DFT results

Crystal  Symmetry  Case  Functional  Cell volume per atom [Å³ per atom]
Ni6Pt3Fe2Mn  No. 25  +1.2% biaxial strain in the (100) plane  PBEsol  12